Calculated properties

Q: What does PET-OMat-S (machine-learned potential) give for the Fe2AlB2 (100) surface (space group P4/mbm) (8.3 Å thick film)?
A: The E_surf is 2.27 J/m2.

Q: What does GGA-PBEsol give for the (11-20) surface of NiAgCu2 (space group R-3m) (3.9 Å film)?
A: The E_surf is 1.69 J/m2.

Q: What does r2SCAN+rVV10 give for the (11-20) surface of CaRhSb2 (space group R3m) (8.5 Å film) (remark: doubtful: it includes the strain energy of another functional's geometry)?
A: The E_surf is 0.90 J/m2.

Task: estimate the HSE12s result for the Hf6AgSb2 (10-10) surface (space group P-62m) (20.0 Å thick film) (remark: doubtful: it includes the strain energy of another functional's geometry).
Answer: E_surf 1.79 J/m2

Q: What does r²SCAN give for the La3Pd2NiSn3 (10-10) surface (space group P-62m) (6.6 Å thick film)?
A: The E_surf is 1.12 J/m2.

Q: What does HSE give for the MgHfPtZn (110) surface (space group F-43m) (9.1 Å thick film) (remark: doubtful: it includes the strain energy of another functional's geometry)?
A: The E_surf is 1.53 J/m2.

Q: What does vdW-DF3-opt1 give for the AlAsO4 (100) surface (space group Cmmm) (15.0 Å thick film)?
A: The E_surf is 2.31 J/m2.

Q: What does rMS-RPBEl give for the (001) surface of WVO4 (space group P-421m) (11.1 Å film) (remark: doubtful: it includes the strain energy of another functional's geometry)?
A: The E_surf is 0.87 J/m2.

Q: What does optPBE-vdW give for the RuB (110) surface (space group I41md) (7.0 Å thick film) (remark: doubtful: it includes the strain energy of another functional's geometry)?
A: The E_surf is 2.85 J/m2.

Q: What does PET-MAD-S 1.6 (machine-learned potential) give for the Pt2AgGa2 (100) surface (space group P4/mbm) (3.7 Å thick film)?
A: The E_surf is 1.45 J/m2.

Q: What does r²SCAN give for the BaCu2Si (10-10) surface (space group P63/mmc) (10.7 Å thick film)?
A: The E_surf is 1.09 J/m2.

Task: estimate the GGA-PBEsol result for the Ti2NbCo3 (001) surface (space group Imma) (11.7 Å thick film).
Answer: E_surf 2.55 J/m2

Q: What does LDA give for the PbSn2SSe2 (110) surface (space group I4/mmm) (5.9 Å thick film) (remark: doubtful: it includes the strain energy of another functional's geometry)?
A: The E_surf is 0.30 J/m2.

Q: What does r²SCAN give for the IrRhIn2 (110) surface (space group Fm-3m) (4.5 Å thick film)?
A: The E_surf is 1.38 J/m2.

Task: estimate the HSE result for the UReB4 (010) surface (space group Cmmm) (9.3 Å thick film) (remark: doubtful: it includes the strain energy of another functional's geometry).
Answer: E_surf 2.94 J/m2

Task: estimate the PET-OMat-S (machine-learned potential) result for the La2RuPd (110) surface (space group Fm-3m) (12.6 Å thick film).
Answer: E_surf 0.74 J/m2

Q: What does PET-OMAD-S (machine-learned potential) give for the Hg2Zn2SeTe3 (11-20) surface (space group P3m1) (8.7 Å thick film)?
A: The E_surf is 0.18 J/m2.

Task: estimate the HSE result for the FrCdP (100) surface (space group P4/nmm) (6.7 Å thick film).
Answer: E_surf 0.37 J/m2

Q: What does HSE give for the InGa2Al3P6 (100) surface (space group C2) (17.6 Å thick film)?
A: The E_surf is 0.90 J/m2.

Task: estimate the LDA result for the (110) surface of Au2Al (space group Fm-3m) (17.0 Å film) (remark: doubtful: it includes the strain energy of another functional's geometry).
Answer: E_surf 1.12 J/m2

Task: estimate the GGA-PBEsol result for the Hf2TiNbN4 (100) surface (space group I-4m2) (4.4 Å thick film).
Answer: E_surf 1.54 J/m2

Task: estimate the PET-OMat-S (machine-learned potential) result for the Co3PdNi (11-20) surface (space group R3m) (6.4 Å thick film).
Answer: E_surf 2.00 J/m2

Q: What does GGA-PBEsol give for the VPd2Ag (110) surface (space group P4/mmm) (9.8 Å thick film)?
A: The E_surf is 1.79 J/m2.

Q: What does r²SCAN give for the (100) surface of YMnNiGe2 (space group I-4m2) (6.0 Å film)?
A: The E_surf is 1.63 J/m2.